Calculated properties

r2SCAN predicts that Cs2Ca4SiAs2 (space group P-3m1) has an atomic volume of 36.8 Å³ per atom. r2SCAN predicts that LaFe9Si4 (space group I4/mcm, #140) has a G-modulus of 64 GPa and a Young's modulus of elasticity of 162 GPa. HSE06 gives BaSrInO3Cl (space group P4/nmm) a calculated minimum direct energy gap of 4.64 eV and a calculated band gap in the presence of spin-orbit coupling of 3.78 eV. r2SCAN predicts that RbTa2S4 (space group Pmmn, #59) has a D_calc of 5.81 g/cm3, an energy relative to competing phases of -26 meV atom⁻¹, an E_coh per atom of 5.49 eV atom⁻¹ and a total density of states (TDOS) at E_F of 0.33 per eV per atom.